Calculated properties

At the r²SCAN+rVV10 level, Ta2IrTe6 in C2/m shows an out-of-plane distance between a layer's outermost nuclei of 4.08 Å, a repeat distance per layer in the bulk of 6.48 Å and a shortest interlayer contact of 3.57 Å. According to r²SCAN+rVV10, intermetallic Sr2Ni2Zn in No. 166 has an out-of-plane distance between a layer's outermost nuclei of 4.80 Å, a monolayer strain on release from the crystal of 0.5 %, a repeat distance per layer in the bulk of 8.97 Å and a shortest interlayer contact of 4.06 Å. At the r²SCAN+rVV10 level, Ta2PtSe2S4 in No. 12 shows an out-of-plane distance between a layer's outermost nuclei of 3.98 Å, a repeat distance per layer in the bulk of 6.12 Å and a shortest interlayer contact of 3.50 Å. At the r²SCAN+rVV10 level, intermetallic Ba3Ni in No. 65 shows an out-of-plane distance between a layer's outermost nuclei of 4.18 Å, a repeat distance per layer in the bulk of 6.84 Å and a shortest interlayer contact of 4.18 Å.